Computed values

formula	symmetry	functional	formation energy [eV per atom]
pilsenite (Bi$_4$Te$_3$)	No. 166	PET-OMAD-S+D3(BJ) (machine-learned potential)	-0.2